Simulation summary

B1 CeSb, lead on the antimony site (Pb(Sb)), 1/16 substitution; rMS-RPBEl; maximum site-projected spin moment 0.803 μ_B
RuCuCo2Al4 in No. 139; GGA-PBEsol; mean density of states in a window of roughly ±0.4 eV centred on EF 0.407 states/eV per atom